Task: estimate the r²SCAN ΔSCF on r²SCAN+rVV10 geometries result for a surface Co atom (bonded to 9 Co, and to Si and Cl of the adsorbate; 0.1 Å above the adsorbate-free surface's top heavy atom) beside reacted SiHCl3 (split into Cl2Si (on Co), H (on Co) and Cl (on Co)) on clean Co(0001) surface (coverage 1.19 per nm²) (remark: its lab check passed, but had no case like this; other products may be lower; about the mean of a spin-split line).
Answer: Co 2p3/2 binding energy shift relative to the substrate peak -0.12 eV, Co 2p3/2 XPS shift due to initial-state effects, measured from the substrate's own peak -0.15 eV and screening component of the substrate-referenced cobalt 2p3/2 binding-energy shift 0.03 eV